Simulation summary

Task: estimate the WC result for the (001) surface of Ti₃CN₂ (space group Immm, No. 71) (13.5 Å thick).
Answer: density of states within about 0.2 eV of the Fermi level 0.383 states/eV per atom

Q: What does BLYP give for the (110) surface of L10 iron palladium (space group P4/mmm, No. 123) (9.4 Å thick)?
A: The density of states within about 0.2 eV of the Fermi level is 0.887 states/eV per atom, the spin polarisation near the Fermi level is -61.59 % and the largest spin moment on one atom is 3.177 μB.

Task: estimate the LDA result for the (110) surface of TiHfCN (space group P4/mmm, No. 123) (9.0 Å thick).
Answer: density of states within about 0.2 eV of the Fermi level 0.255 states/eV per atom

Q: What does PW91 give for the (110) surface of ThSi2-type barium digermanide (6.7 Å thick)?
A: The density of states within about 0.2 eV of the Fermi level is 0.316 states/eV per atom.

Q: What does PBE give for the (110) surface of PtNiAl₂ (space group Pmmm, No. 47) (10.6 Å thick) (remark: doubtful)?
A: The density of states within about 0.2 eV of the Fermi level is 0.421 states/eV per atom.

Task: estimate the optB88-vdW result for the (112̄0) surface of ordered Hf₀.₅Zr₀.₅N (space group P6̄m2, No. 187) (9.4 Å thick).
Answer: density of states within about 0.2 eV of the Fermi level 0.503 states/eV per atom

Task: estimate the PBE result for the (110) surface of CoNiSi₂ (space group Pmm2, No. 25) (8.7 Å thick).
Answer: density of states within about 0.2 eV of the Fermi level 0.584 states/eV per atom and largest spin moment on one atom 0.000 μB

Q: What does rev-vdW-DF2 give for ordered PtS₀.₅Se₁.₅ (space group Cm, No. 8)?
A: The density of states within about 0.2 eV of the Fermi level is 0.220 states/eV per atom.

Q: What does LDA give for FeB-type titanium monosilicide (space group Pnma, No. 62)?
A: The density of states within about 0.2 eV of the Fermi level is 0.322 states/eV per atom.

Q: What does r2SCAN give for the (100) surface of LaIrGe₃ (space group I4mm, No. 107) (4.5 Å thick)?
A: The density of states within about 0.2 eV of the Fermi level is 0.641 states/eV per atom.

Q: What does PBE give for the (100) surface of Pd₄S (tetrapalladium sulfide) (space group P4̄2₁c, No. 114) (10.1 Å thick)?
A: The density of states within about 0.2 eV of the Fermi level is 0.920 states/eV per atom.

Task: estimate the r2SCAN result for the (100) surface of Y₃Al₂ (space group P4₂/mnm, No. 136) (12.4 Å thick).
Answer: density of states within about 0.2 eV of the Fermi level 1.012 states/eV per atom